{"compound": "KAu(IO3)4", "space_group": "C2", "system": "electron self-trapping", "method": "r²SCAN", "self-trapping energy [eV]": 0.88, "level depth from the CBM (E_CBM − E) [eV]": 1.75, "energy cost of the lattice distortion [eV]": 0.87}
{"compound": "GeSiO4", "space_group": "P3121", "system": "self-trapped electron", "method": "r²SCAN", "self-trapping energy [eV]": 0.29, "level depth from the CBM (E_CBM − E) [eV]": 2.52, "energy cost of the lattice distortion [eV]": 2.23}